DFT-PBE run on NbTaLi2O6 (R-3), (11-20) facet, 5.2 Å thick layer (remark: doubtful: the cells may differ in a second way, such as a distortion that only some of them made, so their differences needn't come from the stated change) finished: electron affinity = 3.02 eV
DFT (r2SCAN) run on Li2MgPb (P63/mmc), neutral Li-on-Pb antisite, 24-atom cell, from the pure elements finished: defect formation energy = 2.29 eV
DFT-PBEsol run on CdCN2 (C2/m) finished: lattice constant a = 6.123 Å, lattice constant b = 3.535 Å, lattice constant c = 5.258 Å, density = 4.827 g/cm³, mean distance to the nearest neighbour = 1.517 Å, mean distance from Cd to its 6 nearest neighbours = 2.361 Å
LDA (VWN) run on MoTiN2 (P3m1), phosphorus replacing nitrogen (site 4 of 4), 25% P-doped finished: density of states within about 0.4 eV of the Fermi level = 0.556 states/eV per atom, net spin moment of the cell = 0.000 μB, largest spin moment on one atom = 0.000 μB
DFT-PBEsol run on Sc4SSe3Te2, sheet finished: electron affinity = 5.08 eV
hybrid DFT (HSE06) run on Al5P3As2 (R3m), (11-20) surface, 5.9 Å film finished: electron affinity = 4.93 eV
DFT (r2SCAN) run on L10 NiFe, (110) facet, 8.7 Å thick layer finished: density of states within about 0.2 eV of the Fermi level = 0.733 states/eV per atom, spin polarisation near the Fermi level = -61.48 %, largest spin moment on one atom = 3.158 μB
DFT (r2SCAN) run on CrVAs2 (Pmc21) finished: lattice constant a = 3.306 Å, lattice constant b = 6.151 Å, lattice constant c = 5.712 Å